Calculated properties

amorphous SiO2 with 4.1 F per nm², etch step (*O)2SiF2 + F(g) → (*O)SiF3 + *O• (F• breaking the Si-O back bond, from the Si side), at a site where one Si atom starts bonded to F at 1.56, F at 1.58, O at 1.60, O at 1.61 Å, 1.45 nm² cell by rev-vdW-DF2//r2SCAN+rVV10 (remark: not checked against measurements; one patch of a glass that a learned potential made; one site of one small amorphous model; the surface is metastable, as it has a lower form) → adsorption energy before reaction (negative if bound) -0.56 eV, reaction energy (from the separated reactants to the product) -0.66 eV, reaction energy (from the separated reactants to the product, at the best site found) -1.06 eV
otherwise H-terminated Si(001)-(2×1) with rebonded SB steps, reaction C2H4(g) → C2H4* (addition to dangling bonds; one C atom bonds to each site) at the two atoms of the upper terrace's last dimer (bare Si and bare Si), 4.73 nm² surface cell by r2SCAN+rVV10 (remark: not checked against measurements) → adsorption energy before reaction (negative if bound) -0.50 eV, reaction energy (from the separated reactants to the product) -2.37 eV
amorphous AlOF, ligand transfer F* + Hhfac → hfac* + HF, which hands hfac to a top Al atom (originally bonded to 4 F and 2 O), 1.39 nm² cell by rev-vdW-DF2//r2SCAN+rVV10 (remark: not checked against measurements; one site of one small amorphous model; the starting site has a lower form) → adsorption energy before reaction (negative if bound) -1.20 eV, reaction energy (from the separated reactants to the separated products) 0.23 eV
(2×1)-reconstructed Ge(100) surface with each dimer atom capped by a single I, etch step (*Ge)2(*GeI)GeI + HCl(g) → (*Ge)2GeICl + *GeHI (HCl breaking the Ge-Ge dimer bond), 1.28 nm² surface cell by rev-vdW-DF2//r2SCAN+rVV10 (remark: not checked against measurements) → adsorption energy before reaction (negative if bound) -0.18 eV, reaction energy (from the separated reactants to the product) 0.90 eV
bare β-Si3N4(0001), reaction AlMe3 → AlMe2* + Me* (dissociative adsorption), 1.50 nm² supercell by r2SCAN+rVV10 (remark: not checked against measurements) → adsorption energy before reaction (negative if bound) -3.05 eV
adsorbate-free AlN(10-10), reaction C3H8(g) → CH(CH3)2* + H* (dissociative adsorption; CH(CH3)2 goes to the Al atom and H to the N atom) at two bonded surface atoms (bare Al and bare N), 1.23 nm² surface cell by HSE06-D3(BJ)//r2SCAN+rVV10 (remark: not checked against measurements) → adsorption energy before reaction (negative if bound) -0.70 eV, reaction energy (from the separated reactants to the product) -1.76 eV
Cl/Ge(001)-(2×1), reaction H(g) + Cl* → HCl(g) (abstraction by a radical) at a surface Sn atom next to Ge, 2.56 nm² surface cell by HSE06-D3(BJ)//r2SCAN+rVV10 with a ωB97M-V cluster correction (remark: not checked against measurements) → adsorption energy before reaction (negative if bound) 0.00 eV, reaction energy (from the separated reactants to the separated products) -1.12 eV, reaction energy (from the separated reactants to the adsorbed products, before desorption) -1.40 eV, desorption energy of the gaseous product 0.28 eV
MgF2 (110) surface, ligand transfer F* + AlCl(CH3)2 → CH3* + AlFCl(CH3), which hands CH3 to a top Mg atom (originally bonded to 5 F; already with 1 CH3 in place of as many F), 1.58 nm² surface cell by ωB97M-V//r2SCAN+rVV10 (remark: not checked against measurements) → adsorption energy before reaction (negative if bound) -1.93 eV
HfF4 (100) surface, ligand transfer F* + Sn(CH3)4 → CH3* + SnF(CH3)3, which hands CH3 to a top Hf atom (originally bonded to 6 F), 1.52 nm² surface cell by r2SCAN+rVV10 (remark: not checked against measurements) → adsorption energy before reaction (negative if bound) -0.55 eV, reaction energy (from the separated reactants to the separated products) 1.16 eV, reaction energy (from the separated reactants to the adsorbed products, before desorption) -0.66 eV, desorption energy of the gaseous product 1.82 eV
zinc blende ZnS(110), unpassivated, etch step *Zn + *SH + HBr(g) → *Zn-Br + H2S(g) (HBr turning SH into H2S; once the site has reacted with 1 HBr), 1.22 nm² surface cell by r2SCAN+rVV10 (remark: not checked against measurements) → adsorption energy before reaction (negative if bound) -0.65 eV, reaction energy (from the separated reactants to the separated products) -0.25 eV, reaction energy (from the separated reactants to the adsorbed products, before desorption) -1.27 eV, desorption energy of the gaseous product 1.02 eV
Al(111) surface, no adsorbates or surface termination groups, reaction SiCl4 → SiCl3* + Cl* (dissociative adsorption), 1.10 nm² surface cell by r2SCAN+rVV10 (remark: not checked against measurements) → adsorption energy before reaction (negative if bound) -0.36 eV, reaction energy (from the separated reactants to the product) -1.00 eV, reaction energy (from the separated reactants to the product, at the best site found) -1.06 eV
(100) face of β-ZrF4, ligand transfer F* + Al(CH3)2(OCH3) → OCH3* + AlF(CH3)2, which hands OCH3 to a top Zr atom (originally bonded to 6 F), 1.54 nm² surface cell by HSE06-D3(BJ)//r2SCAN+rVV10 (remark: not checked against measurements) → adsorption energy before reaction (negative if bound) -2.36 eV, reaction energy (from the separated reactants to the separated products) -0.68 eV, reaction energy (from the separated reactants to the adsorbed products, before desorption) -2.44 eV, desorption energy of the gaseous product 1.76 eV